Formula, System, Functional, Remark, Result
gas-phase reaction SbH2(NH2) → SbH2 + NH2, -, CCSD(T)//PBE0-D3(BJ), not checked against measurements, bond dissociation enthalpy at 298 K 251.1 kJ/mol
gas-phase reaction ReF → Re + F, -, r2SCAN-D4//PBE0-D3(BJ), a ground state's spin is unsure, bond dissociation enthalpy at 298 K 430.8 kJ/mol
the gas-phase reaction ZnF2 → ZnF + F, -, CCSD(T)//PBE0-D3(BJ), -, bond dissociation enthalpy at 298 K 506.2 kJ/mol
gas-phase reaction SiF3(OiPr) → SiF2(OiPr) + F, -, PBE0-D3(BJ), -, bond dissociation enthalpy at 298 K 656.3 kJ/mol; entropy of reaction at 298 K and 1 bar 149 J/(mol K)
gas-phase reaction Mg(iPrCp)2 → Mg(iPrCp) + iPrCp, -, CCSD(T)//PBE0-D3(BJ), not checked against measurements, bond dissociation enthalpy at 298 K 340.0 kJ/mol
gas-phase reaction La(hfac)3 → La(hfac)2 + hfac, hfac: hexafluoroacetylacetonato, r2SCAN-D4//PBE0-D3(BJ), not checked against measurements, bond dissociation enthalpy at 298 K 431.5 kJ/mol
gas-phase reaction Zr(NMe2)4(C2H4) → Zr(NMe2)4 + C2H4, -, CCSD(T)//PBE0-D3(BJ), not checked against measurements; a ligand is only loosely held, bond dissociation enthalpy at 298 K 13.0 kJ/mol
gas-phase reaction V(NtBu)H3 → V(NtBu)H2 + H, -, ωB97M-V//PBE0-D3(BJ), not checked against measurements, bond dissociation enthalpy at 298 K 219.7 kJ/mol; G(products) − G(reactants) at 298 K and 1 bar 182 kJ/mol; G(products) − G(reactants) at 500 K and 1 bar 155 kJ/mol; G(products) − G(reactants) at 700 K and 1 bar 128 kJ/mol
the gas-phase reaction SnCl2(NH2)2 → SnCl(NH2)2 + Cl, -, CCSD(T)//PBE0-D3(BJ), -, bond dissociation enthalpy at 298 K 367.7 kJ/mol
the gas-phase reaction Hf(NMe2)(OiPr)3 → Hf(OiPr)3 + NMe2, -, PBE0-D3(BJ), not checked against measurements, bond dissociation enthalpy at 298 K 363.4 kJ/mol; entropy of reaction at 298 K and 1 bar 204 J/(mol K)
gas-phase reaction ScCp2(OiPr) → ScCp2 + OiPr, -, r2SCAN-D4//PBE0-D3(BJ), not checked against measurements, bond dissociation enthalpy at 298 K 433.6 kJ/mol
the gas-phase reaction Ag(hfac) → Ag + hfac, hfac: hexafluoroacetylacetonato, CCSD(T)//PBE0-D3(BJ), not checked against measurements, bond dissociation enthalpy at 298 K 282.4 kJ/mol
gas-phase reaction AuMe(NMe3) → AuMe + NMe3, -, PBE0-D3(BJ), this method missed its lab check, bond dissociation enthalpy at 298 K 128.2 kJ/mol; entropy of reaction at 298 K and 1 bar 150 J/(mol K)
gas-phase reaction WCl5(OH2) → WCl5 + H2O, -, r2SCAN-D4//PBE0-D3(BJ), this method missed its lab check; spin-orbit coupling is treated only roughly, bond dissociation enthalpy at 298 K 61.2 kJ/mol
gas-phase reaction ZnMe(SMe) → ZnMe + SMe, -, ωB97M-V//PBE0-D3(BJ), not checked against measurements, bond dissociation enthalpy at 298 K 327.6 kJ/mol; G(products) − G(reactants) at 298 K and 1 bar 286 kJ/mol; G(products) − G(reactants) at 500 K and 1 bar 255 kJ/mol; G(products) − G(reactants) at 700 K and 1 bar 225 kJ/mol
gas-phase reaction W(CO)5(CNMe) → W(CO)5 + CNMe, CNMe: methyl isocyanide, ωB97M(2)//PBE0-D3(BJ), this method missed its lab check, bond dissociation enthalpy at 298 K 216.2 kJ/mol